Calculated properties

formula & system & theory & log10 of the forward rate constant in s⁻¹ at 200 °C & log10 of the forward rate constant in s⁻¹ at 300 °C & log10 of the forward rate constant in s⁻¹ at 400 °C & log10 of the reverse rate constant in s⁻¹ at 300 °C, per site at unit coverages \\
\hline
the reaction CH3OH* → CH3O* + H* on Rh(111) precovered with 1.3 acac per nm² & 1.57 nm² cell, acac: acetylacetonate & harmonic transition-state theory on RPBE//rev-vdW-DF2 & 4.9 & 6.3 & 7.4 & 7.7 \\